First-principles data

Q: What does r²SCAN+SOC give for the (10-10) surface of Mg4Rh2PtAu in R-3m (6.4 Å film)?
A: The density of states within about 0.2 eV of the Fermi level is 0.406 states/eV per atom.

Task: estimate the hybrid DFT (HSE06) result for Cu1 La2 Sn6 in Amm2 (remark: doubtful).
Answer: density of states within about 0.2 eV of the Fermi level 0.172 states/eV per atom